Simulation summary

| Crystal | Symmetry | Case | Functional | Remark | Result |
|---|---|---|---|---|---|
| VMnGa₂ | F-43m | using the VMnAl₂ cell parameters | PBEsol+DMFT | - | maximum long-time d-shell magnetic moment in the paramagnetic phase 0.274 μ_B; max. d-shell μ_inst 2.079 μ_B; quasiparticle mass enhancement 1.338 |
| ZrTi₂O | Imma | - | PBEsol+DMFT | - | maximum long-time d-shell magnetic moment in the paramagnetic phase 0.100 μ_B; max. d-shell μ_inst 1.605 μ_B; quasiparticle mass enhancement 1.174 |
| LiTiRhSi | F-43m | - | PBEsol+DMFT | - | maximum long-time d-shell magnetic moment in the paramagnetic phase 0.066 μ_B; max. d-shell μ_inst 1.607 μ_B |
| NiCuPb₂ | P-3m1 | - | PBEsol+DMFT | - | maximum long-time d-shell magnetic moment in the paramagnetic phase 0.082 μ_B; max. d-shell μ_inst 0.972 μ_B; quasiparticle mass enhancement 1.201 |
| lanthanum cobaltate | R-3c | - | PBEsol+DMFT | doubtful: the run may have ended in a false, metastable or unconverged electronic or spin state | maximum long-time d-shell magnetic moment in the paramagnetic phase 0.750 μ_B; max. d-shell μ_inst 1.260 μ_B |
| YMo₂Al₄ | I4/mmm | - | PBEsol+DMFT | - | maximum long-time d-shell magnetic moment in the paramagnetic phase 0.143 μ_B; max. d-shell μ_inst 1.753 μ_B; quasiparticle mass enhancement 1.109 |
| MgNiAl2 | Cmcm | - | PBEsol+DMFT | - | maximum long-time d-shell magnetic moment in the paramagnetic phase 0.024 μ_B; max. d-shell μ_inst 0.908 μ_B; quasiparticle mass enhancement 1.053 |
| epsilon-dititanium nitride | - | - | PBEsol+DMFT | - | maximum long-time d-shell magnetic moment in the paramagnetic phase 0.098 μ_B; max. d-shell μ_inst 1.562 μ_B; quasiparticle mass enhancement 1.185 |